Calculated properties

r2SCAN on HSE06 geometries predicts that a titanium atom occupying a hafnium lattice site complexed with the hafnium vacancy in zircon-type hafnium silicate (charge -1, spin 1/2, about C1 symmetry, nucleus: O with 1 Si at 1.69 Å and 1 Hf at 2.36 Å, with the most spin) (remark: this charge is never the stable one) has a C_Q(¹⁷O) of -12.9 MHz and a Voronoi atomic spin population ρ of 0.784 electrons.
DD-PBE0 on HSE06 geometries gives Cl on O's site next to Ga on Al's site in alpha-Al2O3 (space group R-3c) (charge 0, spin 1/2, about C1 symmetry, nucleus: O with 3 Al at 1.83 to 1.93 Å and 1 Ga at 1.98 Å, 1.98 Å from the atom with the most spin) (remark: this charge is never the stable one; the sign means little, as η is near 1) a C_Q(¹⁷O) of 1.62 MHz.
r2SCAN on HSE06 geometries predicts that a lutetium atom occupying a hafnium lattice site complexed with an yttrium atom occupying a hafnium lattice site in baddeleyite-type hafnium oxide (charge -1, spin 1/2, about C1 symmetry, nucleus: O with 2 Hf at 2.00 to 2.09 Å and 1 Lu at 2.16 Å, 2.78 Å from the atom with the most spin) (remark: this charge is never the stable one) has a C_Q(¹⁷O) of 1.28 MHz and a Voronoi atomic spin population ρ of 0.052 electrons.
r2SCAN on HSE06 geometries predicts that Ga on Ti's site next to interstitial H in rutile TiO2 (space group P42/mnm) (charge -1, spin 1/2, about C1 symmetry, nucleus: O with 3 Ti at 1.89 to 2.04 Å, 2.04 Å from the atom with the most spin) has a C_Q(¹⁷O) of 1.20 MHz and a Voronoi atomic spin population ρ of 0.010 electrons.
r2SCAN on HSE06 geometries gives a hafnium atom occupying a silicon lattice site complexed with a sulfur atom occupying an oxygen lattice site in quartz (silica) (space group P3_221) (charge +3, spin 1/2, about C1 symmetry, nucleus: O with 1 Si at 1.66 Å and 1 Hf at 1.89 Å, 2.93 Å from the atom with the most spin) a C_Q(¹⁷O) of -2.81 MHz and a Voronoi atomic spin population ρ of 0.022 electrons.
HSE gives La on Zr's site next to Nb on Zr's site in monoclinic ZrO2 (space group P21/c) (charge -1, spin 1/2, about C1 symmetry, nucleus: O with 3 Zr at 2.08 to 2.35 Å, 1 Nb at 2.25 Å and 1 O at 2.39 Å, 2.25 Å from the atom with the most spin) (remark: the sign means little, as η is near 1) a C_Q(¹⁷O) of -1.28 MHz and an EFG asymmetry parameter η of 0.98.
r2SCAN on HSE06 geometries gives Cr on Ti's site in tetragonal SrTiO3 (space group I4/mcm) (charge +1, spin 1/2, about C1 symmetry, nucleus: O with 1 Cr at 1.75 Å, 1 Ti at 2.28 Å and 3 Sr at 2.63 to 2.82 Å, 1.75 Å from the atom with the most spin) (remark: some of the distortion may be the host's own) a C_Q(¹⁷O) of -2.44 MHz and a Voronoi atomic spin population ρ of -0.079 electrons.